{"formula": "trigonal Mo4W2C5Si", "sg": "P3m1", "case": "Ga_Si center, 1 out of 4", "xc": "HSEsol", "DOS within ~0.4 eV of EF [states/eV per atom]": 0.261}